First-principles data

rhombohedral LaAlO3 (space group R-3c), Fe on Al's site; HSE06 (remark: may be too deep; less sure for a partly filled d or f shell; r2SCAN misplaces the host's 4f levels; the host's gap may be too narrow; this method missed its lab check); transition level above valence band (0/-1): 3.68 eV; transition level below conduction band (0/-1): 1.80 eV
cubic RuSi (space group Pm-3m, no. 221), freestanding [111]-oriented nanowire, 0.87 nm in diameter,, 24 atoms per repeat, as Ru12Si12; r2SCAN; density of states at the Fermi level: 0.568 states/(eV atom)
N-substituted t-phase HfO2 (space group P42/nmc), 3.12% of anion sites N, 1.56% of O sites vacant for charge compensation, clamped to the polar phase's (001) plane at -2% biaxial strain, in its own lowest orientation, Hf32O61N2 cell; r2SCAN (remark: not checked against measurements; the tetragonal cell is distorted, and is tetragonal only on average); shortest edge of the pseudocubic cell: 4.931 Å; middle edge of the pseudocubic cell: 5.138 Å; longest edge of the pseudocubic cell: 5.210 Å
short-circuited V(111)/ZrO2(111)/V(111) capacitor with the film in the ferroelectric Pca2_1 phase, 6 cation planes thick, bcc V strained to fit the film, abrupt single-domain model, polarization counted from cubic fluorite; r2SCAN+rVV10 (remark: the same calculation in HSE06 missed its lab check; an electrode reconstructed); electron barrier (interface that the polarization points away from): 0.86 eV; electron barrier (interface that the polarization points toward): 1.02 eV; hole barrier (interface that the polarization points away from): 3.51 eV; hole barrier (interface that the polarization points toward): 3.35 eV
monoclinic HfO2 (space group P21/c, no. 14), N_O-V_O complex, on the O site with 3 Hf neighbours at a mean 2.08 Å and the O site with 3 Hf neighbours at a mean 2.08 Å, net spin 0 μB at charge +3 and 1 μB at charge +2, in a metastable form at charge +2; HSE06 (remark: one charge is never the lowest (negative U)); mass-weighted displacement ΔQ between the charge states (+3/+2): 3.62 amu^½ Å; largest displacement of an atom between the charge states (+3/+2): 0.22 Å
a Si dangling bond (backed by one Ge, one O and one Si) near the interface of HfO2/SiO2 on Si0.5Ge0.5(001) strained to Si, 0.7 Å into the Si0.5Ge0.5 from interface 1, the upper (001) face of Si0.5Ge0.5 against SiO2, total charge 0, reaction: among the atoms of Si• + H2S, a step that breaks Ge-Si, Hf-S and S-H and forms Si-H and Si-S; HISS (remark: one path at one site in one model; a more direct path may be much lower; not checked against measurements); energy of the transition state relative to the neutral dangling bond alone and H2S in the gas: 1.17 eV
β-Ga2O3 (space group C2/m, no. 12), Al_Ga-V_O complex, on the O site with 3 Ga neighbours at a mean 1.91 Å and the Ga site with 6 O neighbours at a mean 2.00 Å, net spin 0 μB at charge +2 and 1 μB at charge +1, in a metastable form at charge +2; HISS + one-dimensional multiphonon theory with HSE06 coupling (remark: one charge is never the lowest (negative U); the pair isn't bound at some charges; one vibration describes it poorly; from an extrapolated curve; other routes probably dominate; near or past the s-wave limit, so it only shows fast capture; such values missed their lab check badly, and real capture can be far faster); direct multiphonon capture cross-section at 300 K (electron capture at charge +2): 7.4e-13 cm²
gallium zinc oxide (amorphous, 1 Ga per 1 Zn), 16 non-hydroxyl O atoms (those within 4 Å of the defect) at an O vacancy holding two H (charge +2; as one H on metal and a hydroxyl; the missing O was bonded to 2 Ga and 1 Zn; nearest metals Ga at 1.9 Å, Ga at 1.9 Å, Ga at 3.5 Å, Zn at 3.8 Å and Ga at 3.8 Å); r2SCAN (remark: not checked against measurements; a learned potential made the glass; includes a lasting rearrangement of the glass; without the cell's charged background, about 0.2 eV higher per unit of positive charge); mean initial-state O 1s binding-energy shift (relative to the same atoms without the defect): 0.16 eV
RuAl(110)/Pca2_1-Hf0.5Zr0.5O2(001)/RuAl(110) heterostructure under short-circuit boundary conditions, 8 cation planes thick, ordered alloy, CsCl-type RuAl strained to fit the film, abrupt single-domain model, polarization counted from cubic fluorite, with 1 O removed for each outermost cation at its top interface, polarized away from the top interface; TASK on r2SCAN+rVV10 geometries (remark: the same calculation in HSE06 missed its lab check); electron barrier (interface that the polarization points away from): 1.85 eV; electron barrier (interface that the polarization points toward): 2.12 eV; hole barrier (interface that the polarization points away from): 3.52 eV; hole barrier (interface that the polarization points toward): 3.24 eV
bixbyite In2O3, Ga_In-Ga_In complex, charge +1, spin 1/2, on the In site with 6 O at a mean 2.18 Å and the In site with 6 O at a mean 2.19 Å, about C1 symmetry, nucleus: In with 6 O at 2.12 to 2.31 Å, 2.31 Å from the atom with the most spin; HSE06; quadrupole coupling eQVzz/h of ¹¹⁵In: 173 MHz; field-gradient asymmetry η: 0.59; net spin on the atom (in its Voronoi cell): -0.005 electrons; net s spin on the atom (in its PAW sphere): -0.002 electrons; net p spin on the atom (in its PAW sphere): -0.004 electrons; net d spin on the atom (in its PAW sphere): -0.001 electrons
amorphous 3:2:1 indium-gallium-zinc oxide, In atom (with a share of the trapped electrons; neighbours O at 2.15, 2.31, 2.32, 2.51, 2.55 and 2.65 Å; nearest metal In at 2.95 Å; 2.65 Å from the defect) at interstitial H (charge -1; as a hydroxyl; nearest metals Ga at 2.4 Å, Ga at 2.5 Å, Zn at 2.5 Å, In at 2.7 Å and In at 2.7 Å); HSE06 on r2SCAN geometries (remark: such values missed their lab check, which had only other elements; a learned potential made the glass; it may ionize in a larger cell; metals trap two of the electrons, and in HSE06 such forms are almost never as stable as charge +1); quadrupole coupling C_Q of ¹¹⁵In: 255 MHz; field-gradient asymmetry η: 0.71
gallium zinc oxide (amorphous, 5 Ga per 1 Zn), O atom (bonded to 2 Ga and 1 Zn; 2.75 Å from the defect) at an O vacancy holding two H (charge 0; as two H on metals; the missing O was bonded to 3 Ga; nearest metals Ga at 1.7 Å, Ga at 1.9 Å, Ga at 2.0 Å, Ga at 3.2 Å and Zn at 3.2 Å); r2SCAN (remark: such values missed their lab check; a learned potential made the glass; includes a lasting rearrangement of the glass); quadrupole coupling C_Q of ¹⁷O: -5.45 MHz; field-gradient asymmetry η: 0.79
hexagonal GaN, S_N-V_Ga complex, charge -1, spin 1/2, about C1 symmetry, nucleus: Ga with 4 N at 1.93 to 1.95 Å, 1.93 Å from the atom with the most spin; DD-PBE0 on HSE06 geometries; quadrupole coupling eQVzz/h of ⁶⁹Ga: 11.7 MHz; net spin on the atom (in its Voronoi cell): -0.005 electrons
fivefold site on the (01-12) surface of FeF3, reaction Fe(acac)2* + F* → Fe vacancy + FeF(acac)2(g) at a top Fe atom (originally bonded to 5 F), 1.33 nm² cell; HSE06-D3(BJ)//r2SCAN+rVV10 (remark: not checked against measurements; a state may be metastable; crowded by its periodic images); desorption energy of the etch product: 3.44 eV
splitting of the silicon–bromine bond of Si(SiH3)3–Br (a cluster mimicking silicon etched with a halogen) by OH⁻ in water, no further explicit waters, etchant at 1 mol/L, direct path with no adduct; LC-ωPBE-D3(BJ)/SMD//B3LYP-D4 (remark: this method missed its lab check; rough, as its top isn't a saddle; with so few waters the barrier may be far off); Gibbs energy barrier at 25 °C (largest rise from the reactants or any minimum reached first): 23.1 kJ/mol; log10 of the Eyring rate per bond in s⁻¹ (25 °C, 1 mol/L of etchant): 8.7
monoclinic ZrO2, C_O-N_O complex, charge 0, spin 1/2, on the O site with 4 Zr at a mean 2.21 Å and the O site with 3 Zr at a mean 2.09 Å, about C1 symmetry, nucleus: O with 3 Zr at 2.06 to 2.14 Å, 4.95 Å from the atom with the most spin; DD-PBE0 on HSE06 geometries (remark: this charge is never the stable one); isotropic ¹⁷O hyperfine coupling a: -10.6 MHz; axial ¹⁷O hyperfine coupling b (A∥ = a + 2b): -1.58 MHz; quadrupole coupling eQVzz/h of ¹⁷O: -0.92 MHz; net spin on the atom (in its Voronoi cell): 0.010 electrons
anatase TiO2 (I41/amd) doped with F on 1.56% of the O sites (9.1×10²⁰ cm⁻³), periodic array of neutral dopants, at the undoped r2SCAN lattice, no spin-orbit coupling; r2SCAN (remark: not checked against measurements); Fermi level above the conduction band edge (undoped host with as many electrons in rigid bands): 0.317 eV; density of states at the Fermi level (undoped host with as many electrons in rigid bands): 5.3e+21 per eV per cm³
the second transition state in the aqueous cleavage of the Si-O bond of Si(CH3)(OH)2-OSiH3 (a cluster model of a low-k organosilicate) by water, no further explicit waters, etchant at 1 mol/L, associative path; at this point: Si-O breaks and H transfer; ωB97M-V/SMD//B3LYP-D4; Si-O Wiberg bond order (bond to the leaving group): 0.26; intrinsic atomic orbital charge on the central Si: 1.82 e; intrinsic atomic orbital charge on the leaving O: -1.05 e
adsorbed Al monomer at a type-B step (triangular microfacet) on Pt(111); transition-state theory on r2SCAN+rVV10 with PBEsol's prefactor (remark: this method missed its lab check on barriers; the slab's magnetism may be an artefact); rate per path of hopping along the step's foot (25 °C): 2.6e+08 s⁻¹; rate per path of hopping along the step's foot (100 °C): 1.7e+09 s⁻¹; rate per path of hopping along the step's foot (250 °C): 1.5e+10 s⁻¹; rate per path of hopping along the step's foot (400 °C): 4.9e+10 s⁻¹
formation of 2 NH2* from N2H4* on Mo(110) at a precoverage of 1.8 CH2CHCHCH2 nm⁻², 1.12 nm² cell; harmonic transition-state theory on optB88-vdW//rev-vdW-DF2 (remark: the same calculation in rev-vdW-DF2 missed its lab check on clean surfaces' barriers; the layer has a lower arrangement that the search missed); log10 of the forward rate constant in s⁻¹ (200 °C): 11.8; log10 of the forward rate constant in s⁻¹ (300 °C): 12.0; log10 of the forward rate constant in s⁻¹ (400 °C): 12.2; log10 of the backward rate constant in s⁻¹ (300 °C, per site at unit coverages): -15.5
a-Al2O3 surface at a coverage of 7.2 OH/nm², band of the O-H stretch of OH bonded to two Al (the higher in wavenumber of 2 such; one mode per cell), 1.1 nm² cell; PBEsol (remark: one small patch, and a learned potential made the glass); mean length of the stretching bonds: 0.967 Å
cubic Ga3AlP4 (space group P-43m, no. 215), point defect Rh_Ga, an ordered alloy, in the growth that favours it most, with chemical potentials relative to the elements of -1.3 eV for Rh and -0.59 eV for Ga; r2SCAN with HSE06 band edges (remark: a lower state may be missing; not checked against measurements); formation energy with Fermi level at valence band top (charge +1): 1.86 eV; formation energy with Fermi level at valence band top (charge 0): 2.53 eV; formation energy with Fermi level in mid gap: 2.53 eV
clean InSb(110) surface, reaction PH2C(CH3)3(g) → PHC(CH3)3* + H* (dissociative adsorption; PHC(CH3)3 goes to the In atom and H to the Sb atom) at two bonded surface atoms (bare In and bare Sb), 1.80 nm² cell; r2SCAN+rVV10; P-In distance at the transition state (a bond that the reaction forms): 2.57 Å; H-Sb distance at the transition state (a bond that the reaction forms): 1.87 Å; P-H distance at the transition state (a bond that the reaction breaks): 1.95 Å; lower bound on the transition state's imaginary frequency: 618 cm-1
cubic MgZn3Se4 (space group P-43m, no. 215), point defect Hf_Mg, an ordered alloy; DD-RSH-CAM; zero phonon line (hole capture at charge +1): 2.21 eV; relaxation energy (hole capture at charge +1): 0.34 eV; mean phonon energy (hole capture at charge +1): 25 meV; lower bound on the Huang Rhys factor (hole capture at charge +1): 13.3; classical barrier to nonradiative capture (hole capture at charge +1): 2.63 eV; emission peak if radiative (hole capture at charge +1): 1.88 eV
4H-SiC (space group P63mc), C on Si's site next to Mg on Si's site, on the hexagonal site of Si and the quasi-cubic site of Si, net spin 2 μB at charge 0 and 1 μB at charge -1, in a metastable form at charge -1; DD-r2SCAN (remark: the spin is unsure; such values missed their lab check); vertical emission energy if radiative (electron capture at charge 0): 2.19 eV; vertical photoionization energy (electron release from charge -1): 2.95 eV; vertical emission energy if radiative (hole capture at charge -1): 0.56 eV; vertical photoionization energy (hole release from charge 0): 1.32 eV
cubic BAs (space group F-43m, no. 216), Be_B-H_i complex, in its lowest form at each charge; HSE06 (remark: not checked against measurements); change in formation energy at a hydrostatic volume change of -1.5% (charge 0): 128 meV; change in formation energy at a hydrostatic volume change of +1.5% (charge 0): -130 meV; change in formation energy at -2% biaxial strain in the (001) plane in the most favourable orientation (charge 0): 240 meV; change in formation energy at +2% biaxial strain in the (001) plane in the most favourable orientation (charge 0): -285 meV; change in formation energy at -1% strain under uniaxial stress along [110] in the most favourable orientation (charge 0): 46 meV; change in formation energy at +1% strain under uniaxial stress along [110] in the most favourable orientation (charge 0): -72 meV
intermediate of the gas-phase ligand exchange BBr3 + Al(N(CH3)2)3 → BBr2N(CH3)2 + Al(N(CH3)2)2Br, singlet, with both the old and the new bonds; PW6B95-D3(BJ)//ωB97X-D3(BJ) (remark: not checked against measurements); enthalpy at 298 K relative to the separated reactants: -179.7 kJ/mol
α-cristobalite SiO2 cut along the (101) plane and hydroxylated to 4.9 Q³ Si–OH groups per nm², etch step (*CH2)2(*O)SiF + H2O(g) → (*CH2)2SiF(OH) + *OH (H2O breaking the Si-O back bond; CH2 in place of two of the site's O neighbours), 1.63 nm² cell; r2SCAN+rVV10; change in the cell's outward dipole (with the products adsorbed, from the surface before the step): -0.03 e Å
the gas-phase ligand exchange MoH(O)2F + SiH4 → MoH2(O)2 + SiH3F; PW6B95-D3(BJ)//ωB97X-D3(BJ) (remark: not checked against measurements); activation enthalpy at 298 K (from separated reactants, singlet path): 56.5 kJ/mol
substitutional Se at the N dangling-bond site (two Si neighbours) close to the Si3N4/GaN polar-face interfaces, 5.4 Å into the amorphous Si3N4 from interface 1, the Ga face, (0001), of GaN against Si3N4; TASK (remark: one site in one model; a metastable level in HSE06; the defect moves or rebonds away from this site; the same calculation in HSE06 missed its lab check); transition level above valence band of GaN (+2/+1): 1.38 eV
SiGe (F-43m) with 6.25% of the Ge atoms replaced by Zn (1.5×10²¹ cm⁻³), ordered alloy, periodic array of neutral dopants, at the undoped r2SCAN lattice, no spin-orbit coupling; r2SCAN (remark: not checked against measurements); Fermi level below the valence band edge (undoped host with as many holes in rigid bands): 0.673 eV; density of states at the Fermi level (undoped host with as many holes in rigid bands): 7.8e+21 per eV per cm³
indium zinc oxide (amorphous, 1 In per 2 Zn), Zn atom (bonded to 4 O at 1.92 to 2.19 Å), defect-free, quenched sample 6; LAK on r2SCAN geometries (remark: such values missed their lab check; a learned potential made the glass); quadrupole coupling C_Q of ⁶⁷Zn: -22.5 MHz